Computed values

| crystal | system | method | remark | coverage-induced shift of the transition-state energy from its clean-surface value, both relative to the gas phase [eV] |
|---|---|---|---|---|
| reaction Ru(cod)(CO)3* → Ru(cod)(CO)2* + CO* on Ru(0001) precovered with 7.5 O per nm² | 1.59 nm² cell, cod: 1,5-cyclooctadiene | r2SCAN+rVV10//rev-vdW-DF2 | the same calculation in rev-vdW-DF2 missed its lab check on clean surfaces' barriers; the barrier may be far too high, as the path may not begin at the reactant's lowest pose; the clean surface's value is doubtful | 1.68 |
| the reaction CH3CH2I* → C2H5* + I* on Mo(110) precovered with 8.9 Cl per nm² | 1.12 nm² cell | optB88-vdW//rev-vdW-DF2 | the same calculation in rev-vdW-DF2 missed its lab check on clean surfaces' barriers; the barrier may be too high, as the path starts above the reactants' lowest state; the saddle is mainly another motion than the bond's breaking; it binds differently on the clean surface | 2.34 |